First-principles data

The (111) ISF in SiC (space group F-43m) (with 2×10²⁰ free electrons per cm³) was studied in PBEsol on r²SCAN geometries (remark: not checked against measurements), where its fault energy per unit area equals 7.0 mJ/m².
the I2 stacking fault on (0001) in a random wurtzite Ga0.25Al0.75N alloy (without segregation) was studied in r²SCAN (remark: this method missed its lab check), where its fault energy equals 141 mJ/m².
Within r²SCAN, the (111) ISF in CdTe (space group F-43m) (under 2% compressive biaxial strain in the plane) (remark: not checked against measurements) is found to have a fault energy per unit area of 6.9 mJ/m².
Within PBEsol on r²SCAN geometries, the CSF on the (111) plane of Al3Sc (space group Pm-3m) (with a shift of 1/6[11-2]) (remark: the same calculation in r2SCAN missed its lab check) is found to have a fault energy per unit area of 523 mJ/m².
The shifted (110) antiphase boundary in ZnSe (space group F-43m) (after sliding sideways from the ideal structure) was studied in LDA on r²SCAN geometries (remark: not checked against measurements), where its fault energy per unit area equals 496 mJ/m².
Within LDA on r²SCAN geometries, the (111) ISF in InP (space group F-43m) (under 3% compressive strain along the plane's normal, counting the work against that constant stress) (remark: not checked against measurements) is found to have a fault energy per unit area of 31.3 mJ/m².
Within LDA on r²SCAN geometries, the (111) ISF in InAs (space group F-43m) (under 2% compressive biaxial strain in the plane) (remark: not checked against measurements) is found to have a fault energy per unit area of 27.8 mJ/m².
The (0001) lamella of four cubic-stacked layers in BN (space group P63mc) (both faces together) was studied in PBEsol on r²SCAN geometries (remark: not checked against measurements), where its fault energy per unit area equals -402 mJ/m².
The antiphase boundary on (112) in GaP (space group F-43m) (after sliding sideways from the ideal structure, mean of two inequivalent boundaries) was studied in PBEsol on r²SCAN geometries (remark: not checked against measurements; the two boundaries charge each other, so it depends on their spacing), where its fault energy per unit area equals 758 mJ/m².
Within r²SCAN, the extrinsic stacking fault on (0001) in CdSe (space group P63mc) (remark: not checked against measurements) is found to have a fault energy per unit area of 1.9 mJ/m² and an unrelaxed fault energy of 2.0 mJ/m².
The (111) ISF in AlN (space group F-43m) was studied in PBEsol on r²SCAN geometries, where its fault energy per unit area equals -151 mJ/m².
Within HSE06 on r²SCAN geometries, the coherent twin boundary on (111) in InSb (space group F-43m) (a rotation twin, under 3% tensile strain along the plane's normal, counting the work against that constant stress) (remark: not checked against measurements; the cell has little or no gap) is found to have a fault energy per unit area of 13.0 mJ/m².
The three-layer (111) twin lamella in ZnTe (space group F-43m) (both faces together) was studied in LDA on r²SCAN geometries (remark: not checked against measurements), where its fault energy per unit area equals 22.8 mJ/m².
Within RPBE on r²SCAN geometries, the coherent twin interface on the (111) plane in Cu3Au (space group Pm-3m) (remark: not checked against measurements) is found to have a fault energy per unit area of 25.9 mJ/m².
Within HSE06 on r²SCAN geometries, the (0001) lamella of four cubic-stacked layers in BeO (space group P63mc) (both faces together) (remark: not checked against measurements) is found to have a fault energy per unit area of 178 mJ/m².